Calculated properties

Si(110), with one H on each top Si atom, etch step Br2(g) → Br (on a further Si) + Br (on the site's own Si), with the surface's Si-Si parted, and Si-H formed (the first reaction of Br2 near the Si-H end group's bond of (*Si)(*SiH)2SiH), 1.25 nm² cell by rev-vdW-DF2//r2SCAN+rVV10 (remark: r2SCAN+rVV10 missed its lab check on barriers; a lower path may exist; another bond may react more easily) => activation energy from the adsorbed state 0.75 eV, TS energy relative to isolated reactants 0.42 eV, backward barrier 0.99 eV
otherwise H-saturated Ge(001)(2×1), reaction SiH2CH3* + H* → SiH2* + CH4(g) (elimination from an adsorbed fragment; the group's CH3 leaves with the other site's H) at neighbouring atoms of two dimers in one row (Ge-SiH2CH3 and Ge-H), periodic surface cell, 2.56 nm² by r2SCAN+rVV10 (remark: not checked against measurements; a lower path may exist; a spin crossing wasn't calculated; a state with two lone dangling bonds may have a lower, spin-polarized form) => activation energy barrier (E_a) 2.46 eV
amorphous SiO2 with 4.1 F per nm², etch step (*O)2SiF2 + CF3(g) → (*O)SiF2(CF3) + *O• (CF3• breaking the Si-O back bond, from the Si side; once the site has reacted with 1 HF), at a site where one Si atom starts bonded to F at 1.56, F at 1.57, O at 1.60, O at 1.60 Å, 1.45 nm² cell by HSE06-D3(BJ)//r2SCAN+rVV10 with a CCSD(T) cluster correction (remark: this method missed its lab check on barriers; one patch of a glass that a learned potential made; one site of one small amorphous model; semilocal DFT tends to lower or remove radicals' barriers; the surface is metastable, as it has a lower form) => activation energy from the adsorbed state 2.94 eV, transition state energy with respect to the separated reactants 2.76 eV, barrier height for the reverse reaction 0.32 eV, largest cumulative energy rise between any state and a later one on the reaction pathway 2.94 eV
β-Si3N4(0001) with 6.0 F and 6.0 NH per nm², ligand transfer F* + HBr → Br* + HF, which hands Br to a top Si atom (originally bonded to 3 N and 1 F), 1.50 nm² cell by RPBE//r2SCAN+rVV10 (remark: r2SCAN+rVV10 missed its lab check on barriers) => activation energy from the adsorbed state 2.16 eV, transition state energy with respect to the separated reactants 2.26 eV, activation energy of the reverse reaction, measured from the adsorbed products 1.39 eV, overall barrier including desorption (largest rise from any state to a later one) 2.26 eV